| formula | space group | theory | magnetization M [μB per atom] |
|---|---|---|---|
| cubic Ag<sub>4</sub>Sn<sub>3</sub>Se<sub>8</sub> | P4<sub>1</sub>32 | r2SCAN+rVV10 | 0.00 |
| rhombohedral Sn<sub>4</sub>P<sub>2</sub>S | R-3m | r2SCAN+rVV10 | 0.00 |
| tetragonal CdZnSi<sub>2</sub>Sb<sub>4</sub> | I-4 | DFT-r2SCAN | 0.00 |
| Tl2CdTe2 | P21/c | r2SCAN+rVV10 | 0.00 |